aluminum (Fm3̄m, cubic), interstitial oxygen paired with off-centre substitutional sulfur on the aluminum site, supercell: 108 sites, separation: 2.79 Å, shared host neighbors: none, Al neighbors: 3 for O, 3 for S | r2SCAN meta-GGA | off-center displacement of S 0.88 Å